Q: What does GGA-PBEsol give for BaFe3O4 [No. 65]?
A: The volumetric mass density is 5.241 g/cm³, the average nearest-neighbor distance is 2.000 angstrom, the a is 5.392 angstrom, the b lattice parameter is 10.82 angstrom, the c lattice constant is 4.008 angstrom and the mean bond length between the Fe site and its 4 nearest neighbours is 1.900 angstrom.